{"formula": "S impurity at the Σ9 (221)[11̄0] symmetric tilt grain boundary in body-centered cubic Mo", "case": "one solute per 0.89 nm² of boundary area", "xc": "r²SCAN", "remark": "this method missed its lab check", "segregation energy from a substitutional site in bulk Mo (negative if bound) (most stable site) [eV]": -2.70}
{"formula": "titanium segregated at the Mo(001)∥TiN(001) coincidence interface", "case": "area per solute 0.79 nm², supercell with 8:9 surface cells, rotation angle 45°, in-plane strains in TiN of -0.7% and -0.7%", "xc": "GGA-PBEsol", "remark": "not checked against measurements; an idealized interface, with no sites tried inside the TiN", "segregation energy from a substitutional site in bulk Mo (negative if bound) (most stable site) [eV]": -0.22}